r2SCAN predicts that hexagonal SrRh in P63/mmc has a crystal density of 5.79 g/cc, an energy above the lowest-energy combination of other phases of 2 meV per atom, a crystal binding energy relative to isolated atoms of 3.85 eV atom⁻¹ and a DOS(EF) of 0.35 per eV per atom.